* Si⁰→Si³⁺→O jump of sulfur in model E of the Si(111)/SiO2 interface (entry 33: Si-Si distance 2.43 Å, Si-O-Si angle 131°): HSE06 (VASP, on a learned potential's structure, cutoff ev: 600, fock grid: Normal) energy after the jump minus energy before 3.88 eV
* Cs migration along the NH–Si⁴⁺–O path (NH replacing O) in amorphous SiO2 (model A, around site 116, Si–O–Si angles of 154° and 141°): PET-MAD (a learned potential, repeats: 2x2x1) energy after the jump minus energy before 1.25 eV
* elementary Pb diffusion step along Si(+1)–O–Si(+4) at crossing 28 (150° Si–O–Si angle) of the model A Si(110)–SiO2 boundary: PET-MAD (a learned potential) energy after the jump minus energy before 1.25 eV
* Ge migration along O-Si⁴⁺-O in amorphous SiO2 under +1.5% strain (model E, around site 25, Si-O-Si angles 120° and 124°): HSE06 (CP2K, on relaxed structures) energy after the jump minus energy before 0.420 eV
* Si hopping along Si⁰-Si²⁺-NH(for O) at a Si(001)/SiO2 interface, model A (entry 21: Si-Si 2.36 Å, Si-O-Si 139°): HSE energy after the jump minus energy before -0.480 eV
* single Ga hop via Si⁰-Si²⁺-O (Si(001)/SiO2 interface, model A, entry #47, r(Si-Si) = 2.36 Å, θ(Si-O-Si) = 147°): HSE energy after the jump minus energy before 1.42 eV
* Si hopping along O-Sn(for Si⁴⁺)-O at a Si(110)/SiO2 interface, model D (around 18: Si-O-Si 130° and 127°): r²SCAN (CP2K, on a learned potential's structure, spin orbit: False) energy after the jump minus energy before 0.250 eV
* Si⁰–Si²⁺–O migration pathway for boron at the interface of (001)-oriented silicon with SiO2 (model B, entry 34: Si–Si = 2.34 Å, Si–O–Si = 145°): HSE06 (CP2K, on relaxed structures) energy after the jump minus energy before 0.530 eV
* elementary diffusion step of Ge across the O–Sn–O unit, with Si(IV) replaced by Sn, at the SiO2-on-Si(110) boundary (structural model B, around site 9, 130° and 122° Si–O–Si bridges): HSE energy after the jump minus energy before 0.350 eV
* Si hopping along Si⁰-Ge(for Si³⁺)-CH2(for O) at a Si(110)/SiO2 interface, model G (entry 7: Si-Si 2.42 Å, Si-O-Si 128°) at +4.0% strain: HSE energy after the jump minus energy before -0.220 eV
* O hopping along O-Si⁴⁺-O in amorphous SiO2, model G (around 62: Si-O-Si 130° and 134°) at +5.0% strain: HSE energy after the jump minus energy before -0.560 eV, migration energy 1.13 eV
* C hopping along NH(for O)-Si⁴⁺-NH(for O) at a Si(001)/SiO2 interface, model A (around 4: Si-O-Si 126° and 162°) at -3.0% strain: HSE energy after the jump minus energy before 1.92 eV, migration energy 3.64 eV
* B diffusion hop along the Si⁰–Ge–O path, with Ge substituting for Si²⁺, in Si(001)/SiO2 interface model B at a strain of -5.0% (entry 32: Si–Si bond length 2.38 Å, Si–O–Si bond angle 143°): HSE06 (VASP, on relaxed structures, arrangements: 3) energy after the jump minus energy before 1.49 eV
* Sb migration along Si³⁺–O–Si⁴⁺ in model C of the Si(110)/SiO2 interface (across site 5, Si–O–Si bond angle 132°): r²SCAN (VASP, relaxed, cutoff ev: 600, force limit: 0.01, mesh: 3, spin orbit: False) energy after the jump minus energy before 0.130 eV
* Na migration along Si²⁺-O-Si⁴⁺ at the Si(001)/SiO2 interface in the +1 charge state (model A, across site 15, Si-O-Si angle 142°): HSE06 (CP2K, on relaxed structures, auxiliary basis: admm-tzp, cutoff ry: 2400, force limit: 0.015, mesh: 1) energy after the jump minus energy before 1.11 eV
* Si diffusion step along Si(0)-Si(II)-O at the Si(001)-SiO2 boundary (structure A, entry 47, 2.36 Å Si-Si bond, 147° Si-O-Si angle): HSE06 (CP2K, on a learned potential's structure) energy after the jump minus energy before -1.55 eV
* O–Si⁴⁺–O migration pathway of C around site 8 at the SiO2/Si(110) interface (model A, Si–O–Si = 129° and 153°, strain ε = +4.0%): PET-MAD (a learned potential) energy after the jump minus energy before -0.550 eV, migration energy 1.79 eV
* palladium atom migrating along Si(III)-Si(III)-O at the interface of (001)-oriented silicon with SiO2 (model B, entry no. 1, Si-Si distance of 2.26 Å and Si-O-Si angle of 123 degrees): HSE energy after the jump minus energy before 1.64 eV, migration energy 1.68 eV
* Si⁰–Si¹⁺–O diffusion pathway of P at a roughened Si(001)/SiO2 interface (entry 29: Si–Si distance 2.36 Å, Si–O–Si angle 144°): HSE06 (CP2K, on relaxed structures, arrangements: 3, force limit: 0.02, mesh basis: TZV2P) energy after the jump minus energy before -0.170 eV
* hydrogen diffusion via Si⁰-Si³⁺-O in Si(110)/SiO2 interface model H (entry 52, d(Si-Si) = 2.31 Å, ∠Si-O-Si = 146°) at a strain of +1.1% and a net charge of +1: r²SCAN (VASP, on a learned potential's structure) energy after the jump minus energy before 0.310 eV
* Pb hopping along Si⁰-Ge(for Si³⁺)-O at a Si(001)/SiO2 interface, model B (entry 4: Si-Si 2.36 Å, Si-O-Si 134°) at +2.5% strain: PET-MAD (a learned potential) energy after the jump minus energy before -0.550 eV
* C hopping along O-Hf(for Si⁴⁺)-NH(for O) at a Si(001)/SiO2 interface, model A (around 6: Si-O-Si 131° and 137°): PET-MAD (a learned potential) energy after the jump minus energy before -2.64 eV
* B migration along the Si⁰–Si³⁺–S path (S substituting for O) at the Si(110)/SiO2 interface (model E, entry 1, Si–Si bond length 2.34 Å, Si–O–Si bond angle 115°) under -3.0% strain in the +1 charge state: HSE energy after the jump minus energy before -0.280 eV, migration energy 0.69 eV
* Se hopping along Si⁰-Si²⁺-O at a Si(001)/SiO2 interface, model A (entry 30: Si-Si 2.39 Å, Si-O-Si 141°): r²SCAN (VASP, relaxed, cutoff ev: 600, mesh: 4, spin orbit: False) energy after the jump minus energy before 0.940 eV